Within r²SCAN+rVV10, RbC4O3SF9 (P21/c) is found to have a CBM effective mass of 5.20 m_e.
Within DFT (r2SCAN), Tl3Y2CrS6 (C2/m) is found to have a CBM effective mass of 2.30 m_e.
Within r²SCAN+rVV10, RbGd2Ag3Te5 (Cmcm) is found to have a CBM effective mass of 0.94 m_e.
La3NpO4Cl4 (P4mm) was studied in DFT (r2SCAN), where its CBM effective mass equals 3.00 m_e.
Li3CeSc2Te6 (C2/m) was studied in r²SCAN+rVV10, where its CBM effective mass equals 0.62 m_e.
In4Se3S (Pmn21) was studied in r²SCAN+rVV10, where its CBM effective mass equals 0.50 m_e.
Rb2NaNbS4 (P-1) was studied in r²SCAN+rVV10, where its CBM effective mass equals 2.20 m_e.
Within r²SCAN+rVV10, C6H24F2N12O10P2 (P1) is found to have a CBM effective mass of 14.00 m_e.
CaSn(H2PO2)6 (R-3) was studied in r²SCAN+rVV10, where its CBM effective mass equals 4.00 m_e.
SrZnSbBr (R-3m) was studied in r²SCAN+rVV10, where its CBM effective mass equals 0.10 m_e.
Within DFT (r2SCAN), Ba2CdNpO6 (P21/c) is found to have a CBM effective mass of 16.00 m_e.
CsBiP2S6 (P21) was studied in r²SCAN+rVV10, where its CBM effective mass equals 6.00 m_e.